Calculated properties

harmonic transition-state theory on r2SCAN+rVV10//rev-vdW-DF2 predicts that the reaction SiF3N(CH3)2* → SiF2N(CH3)2* + F* on Si/Ti-terminated Ti5Si3(0001) (remark: the same calculation in rev-vdW-DF2 missed its lab check on barriers; run without spin, with rev-vdW-DF2's change with spin added; the program warned about an electronic state; the barrier may be too low, as DFT didn't follow the whole path) has a log10(k$_{f}$/s⁻¹) at 200 °C of 11.2, a log10(k$_{f}$/s⁻¹) at 300 °C of 11.5, a log10(k$_{f}$/s⁻¹) at 400 °C of 11.7, a log10 of the site-normalized backward rate constant in s⁻¹ at unit coverages, 300 °C of -1.8 and a log10 of the reaction probability per incident gas molecule at 300 °C of 0.0.
r2SCAN gives ordered Si-for-Ga substitution (1 per 8 Ga sites) in gallium(III) nitride [P6$_{3}$mc] (wurtzite, charge-neutral Ga$_{7}$SiN$_{8}$ supercell, space group P3m1, uniaxial tension along [0001], other stress components relaxed) a true stress in tension at 1% strain of 2.96 GPa, a true stress in tension at 2.5% strain of 7.42 GPa, a true stress in tension at 5% strain of 14.3 GPa, a true stress in tension at 7.5% strain of 19.8 GPa, a true stress in tension at 10% strain of 23.1 GPa and a true stress in tension at 11.9% strain of 23.9 GPa.
r2SCAN gives indium(III) arsenide [F$\bar{4}$3m] (shear plane (111), shear direction [11$\bar{2}$], constant isotropic confining pressure 4 GPa, all other stresses relaxed, stress and strain zeroed after pressurization) a strain along the plane normal under 1.4% shear of 0.0 %, a strain along the plane normal under 3.5% shear of 0.0 %, a strain along the plane normal under 7% shear of 0.0 %, a strain along the plane normal under 10.5% shear of 0.0 %, a strain along the plane normal under 14% shear of -0.1 % and a strain along the plane normal under 17.5% shear of -0.3 %.
HSE06 gives Au on the In site in cubic indium(III) phosphide [F$\bar{4}$3m] (charge +1, spin 3/2, about Td symmetry, nucleus: In with 4 P at 2.55 to 2.59 Å, 4.14 Å from the atom with the most spin, mean of 12 alike) (remark: the ground state is unsure; the isotropic part lacks core polarization) a Fermi contact hyperfine parameter a of ¹¹⁵In of -20.1 MHz and a ¹¹⁵In dipolar hyperfine coupling T (A∥ = A$_{iso}$ + 2T) of 3.08 MHz.
HISS predicts that Sn on the P site in zincblende gallium(III) phosphide [F$\bar{4}$3m] (net spin moment: 2 μB for charge +1, 1 μB for charge 0) (remark: the spin is unsure; such values missed their lab check) has an emission bandwidth at 0 K for electron capture by a center of charge +1 of 0.20 eV.
HSE06 ΔSCF on r2SCAN+rVV10 geometries gives a surface Al atom (bonded to 3 N, and to N of the adsorbate; 0.1 Å above the adsorbate-free surface's top heavy atom; Al-N 1.81 to 1.93 Å, Al-adsorbate N 1.93 Å) beside reacted Sn(NMe2)4 (split into C4H12N2Sn (on Al and N), C2H6N (on Al and N) and C2H6N (on Al)) on bare AlN(10-10) (coverage 0.59 per nm²) (remark: its lab check passed, but had no case like this; its calibration, in a metal, may not carry over; other products may be lower) an E$_{B}$(Al 2p3/2) (adsorbate-free surface E$_{vac}$ = 0, calibrated to one experimental line) of 77.14 eV.
LC-ωPBE-D3(BJ)/SMD//B3LYP-D4 gives hydrolysis of the Si–N bond in the SiCN cluster model Si(OH)$_{3}$-N(CH$_{3}$)SiH$_{3}$ by H2O in aqueous solution (microsolvated by 3 additional waters, in pure water, associative channel, not the lowest located) (remark: this method missed its lab check; ωB97M-V's Si-N barriers are far below those from measured etch rates) a Gibbs energy of activation at 25 °C taken as the largest increase from the reactants or any preceding minimum of 83.5 kJ mol⁻¹.
r2SCAN ΔSCF on HSE06 geometries predicts that an O atom (bonded to 2 Si at 1.65 to 1.67 Å with an angle of 143°; 2.4 Å from the defect's centre; 0.4 Å into the Si from the interface) at interstitial H (charge 0; spin moment 1 μB; at the interface) in a stack of Si$_{4}$O$_{5}$N$_{2}$ film on the Si(001) substrate (remark: atoms' shifts narrowly missed their lab check; one small model of the interface; the mean of any spin-split line; atoms move off their sites) has a XPS binding-energy shift of O 1s from the same atom's defect-free value of 0.30 eV.
PBEsol gives Mg 2-atom cluster supported on TiN(111) with a complete O layer occupying the next layer of N sites (lowest-energy structure found, unreacted with the surface) (remark: the same calculation in r2SCAN+rVV10 missed its lab check; an idealized termination) an E$_{b}$/n relative to isolated adatoms (positive = attractive) of -0.26 eV, a detachment energy of one atom to an isolated adatom of -0.52 eV, an excess energy per atom relative to the bulk metal of -0.65 eV and a per-atom atomization energy of the supported cluster, to free atoms and the bare surface of 2.37 eV.
r2SCAN gives missing O atom near the interface of a HfSiO$_{4}$ film on Si(001) (7.1 Å into the amorphous HfSiO4 from interface 1, the upper (001) face of Si against HfSiO4, at a site bonded to 2 Hf + 1 Si, Fermi level at the VBM of Si, against O2 molecules) (remark: one site in one model; a nearby site is lower; a lower state of another sort isn't counted; not converged with the cell's size; a lower structure may be missing; not checked against measurements) a formation energy for a defect charge of +2 of 4.85 eV.
PBEsol on r2SCAN geometries predicts that the recoil ejection of Mo from the surface of initially bare Mo(110), then modified (added H: 14.3 per nm²) (kick along the outward normal to the Mo atom, which has 10 Mo-Mo and 3 Mo-H bonds to the surface and lies 1.08 Å below the highest atom, 0.84 nm² cell at 0 K) (remark: the same calculation in r2SCAN missed its lab check on differences between elements' cohesive energies) has a single-point removal energy of neutral Mo with no geometry optimization of 9.55 eV.
r2SCAN predicts that a freestanding 1.13 nm (11$\bar{2}$0) film of molybdenum phosphide [P$\bar{6}$m2] (7-atomic-layer slab, ordered O adsorption on the top side at a coverage of 5.6 × 10¹⁴ atoms/cm²) (remark: not checked against measurements; magnetic here, unlike the bulk, perhaps spuriously) has a [E(slab + n O) − E(slab) − (n/2) E(O$_{2}$)]/n without ZPE of -3.41 eV.
RPBE+D4 predicts that Co substituting for Cu at the coincidence interface of Al-terminated θ-CuAl2(001) with two sheets of graphene (one solute atom per 1.08 nm², matched at 3:20 surface cells, rotated by 15°, graphene strained by 3.5% and -0.4%) (remark: the same calculation in r2SCAN missed its lab check; an idealized interface, with no sites tried inside the graphene; its dispersion energy is unsure; its electronic state is unsure) has a Rice-Wang strengthening energy per solute atom (positive = strengthening, negative = embrittling), solute remaining on the CuAl$_{2}$ surface of -0.04 eV.
r2SCAN+rVV10 gives the reaction Si-O + HCl → Si-Cl + H-O of one molecule with one Si-O bond in amorphous SiO$_{2}$ structure of typical density obtained via bond-switching moves (scissile bond of 1.63 Å chosen to give a low-energy product, attacked Si center 4-fold coordinated by O, departing O 2-fold by Si with a bond angle of 130°) (remark: the glass is a bond-switching model; rough, as the saddle's unstable mode wasn't resolved) a zero-point energy correction to the transition-state energy relative to the free gas and the empty glass of 0.05 eV.
RPBE gives W_Si at the (114)[1$\bar{1}$0] symmetric tilt grain boundary in C11b MoSi$_{2}$ (solute coverage of one atom per 0.81 nm²) (remark: not checked against measurements) an E$_{seg}$,min (from a substitutional site in bulk MoSi$_{2}$, negative if bound) of -2.71 eV.
r2SCAN gives Ni at the Cu(001)/TiN(001) coincidence interface (solute at an Cu site, 0.9 Å from the interface plane, 0.83 nm² of interface per solute atom, matching 13:9 surface unit cells, rotated 33.7°, TiN at 1.5% and 1.5% strain) (remark: not checked against measurements; an idealized interface, with no sites tried inside the TiN) an E$_{seg}$ relative to a substitutional site in bulk Cu (negative if bound) of -0.31 eV.